Calculations on the etch step *Ir + *Cl → IrCl(g) (the Ir is an adatom, and takes Cl from the terrace) on Ir(111) with 1.0×10¹⁴ cm⁻² Cl adsorbed on the terrace (1.02 nm^2 surface supercell) with r²SCAN+rVV10 (remark: not checked against measurements; the open-shell product is less sure; the saddle may be that of another motion) yield an overall barrier (largest rise from any state to a later one, desorption included) of 5.26 eV. With HSE, we obtain for nitrogen incorporated in place of oxygen in an amorphous oxide of In, Ga and Zn in the atomic ratio 1:2:1 (O site originally coordinated by Ga (1.84 Å), Zn (1.92 Å) and In (2.10 Å)) (remark: a learned potential made the glass; not checked against measurements, and a related check on crystals missed; a single hole may be bound too weakly; one site in one model) a transition level below conduction band (+1/0) of 1.63 eV and a transition level above valence band (+1/0) of 1.18 eV. With r²SCAN, we obtain for an O atom (bonded to 2 Ga and 1 Zn at 1.82 to 2.06 Å) in amorphous InGaZnO₄ (pristine structure from quench run 4) (remark: such values missed their lab check; a learned potential made the glass) a quadrupole coupling C_Q of ¹⁷O of 4.90 MHz and a field-gradient asymmetry η of 0.48. Calculations on the reaction Ru(cymene)(chd)* → Ru(cyclo[CH2CHCHCHCHCH])(cymene)* + H* on Ru(10-11) (chd: 1,3-cyclohexadiene, cymene: p-cymene) with harmonic transition-state theory on RPBE//rev-vdW-DF2 (remark: a lower path, on which other bonds change too, may exist; the reactant is unbound in this method, so this means little) yield a log10 of the forward rate constant in s⁻¹ (200 °C) of 11.2, a log10 of the forward rate constant in s⁻¹ (300 °C) of 11.5 and a log10 of the forward rate constant in s⁻¹ (400 °C) of 11.8.